{"formula": "tetragonal Mg4Sr", "sg": "I4/m, no. 87", "xc": "DFT-PBEsol", "softest optical mode frequency at q = 0 (negative if unstable) [1/cm]": 64.40}
{"formula": "cubic GeIrMgRu", "sg": "F-43m, no. 216", "xc": "DFT-PBEsol", "softest optical mode frequency at q = 0 (negative if unstable) [1/cm]": 154.0}
{"formula": "tetragonal CaLaS2", "sg": "P4/mmm, no. 123", "xc": "SevenNet-l3i5 (machine-learned potential)", "softest optical mode frequency at q = 0 (negative if unstable) [1/cm]": 89.96}
{"formula": "rhombohedral BaNiSn2", "sg": "R-3m, no. 166", "xc": "DFT-PBEsol", "softest optical mode frequency at q = 0 (negative if unstable) [1/cm]": 86.21}
{"formula": "Ti2Ta5", "sg": "I4/mmm", "xc": "DFT-PBEsol", "softest optical mode frequency at q = 0 (negative if unstable) [1/cm]": 52.75}
{"formula": "orthorhombic AlFe2Pt3", "sg": "Cmmm, no. 65", "xc": "EAM (force field)", "softest optical mode frequency at q = 0 (negative if unstable) [1/cm]": 75.21}
{"formula": "hexagonal GeZr2", "sg": "P-62m, no. 189", "xc": "PET-OMAD-S (machine-learned potential)", "softest optical mode frequency at q = 0 (negative if unstable) [1/cm]": 79.25}
{"formula": "orthorhombic CuPd6Zn2", "sg": "Fmmm, no. 69", "xc": "DFT-PBEsol", "softest optical mode frequency at q = 0 (negative if unstable) [1/cm]": 106.7}
{"formula": "monoclinic HfNb2Se6", "sg": "C2/m, no. 12", "xc": "rVV10", "softest optical mode frequency at q = 0 (negative if unstable) [1/cm]": 53.96}
{"formula": "rhombohedral As3In5NSb", "sg": "R3m, no. 160", "xc": "DFT-PBEsol", "softest optical mode frequency at q = 0 (negative if unstable) [1/cm]": 26.07}
{"formula": "monoclinic La2PtSi2", "sg": "C2/m, no. 12", "xc": "SevenNet-0 (machine-learned potential)", "softest optical mode frequency at q = 0 (negative if unstable) [1/cm]": 44.97}
{"formula": "monoclinic S5Sc6", "sg": "C2/m, no. 12", "xc": "DFT-PBEsol", "softest optical mode frequency at q = 0 (negative if unstable) [1/cm]": 132.6}
{"formula": "tetragonal CuTiZr", "sg": "P4/nmm, no. 129", "xc": "DFT-PBEsol", "softest optical mode frequency at q = 0 (negative if unstable) [1/cm]": 84.07}
{"formula": "trigonal Co4Fe", "sg": "P-3m1, no. 164", "xc": "DFT-PBEsol", "softest optical mode frequency at q = 0 (negative if unstable) [1/cm]": 37.12}
{"formula": "orthorhombic NiSbSn", "sg": "Pmn21, no. 31", "xc": "MACE-MPA-0 (machine-learned potential)", "remark": "doubtful: it relaxed to a cell whose proportions differ from the given one's by over 8%", "softest optical mode frequency at q = 0 (negative if unstable) [1/cm]": 70.79}
{"formula": "TiNb7", "sg": "I4/mmm", "xc": "DFT-PBEsol", "softest optical mode frequency at q = 0 (negative if unstable) [1/cm]": 106.1}